Computed values

Compound & Space group & System & Method & Mean distance to the nearest neighbour [Å] & Distance between the film's outermost nuclei [Å] & Shortest distance between two atoms [Å] \\
\hline
BaSiTe3(100) & P-1 & 11.3 Å film & r2SCAN & 2.699 & 9.121 & 2.465 \\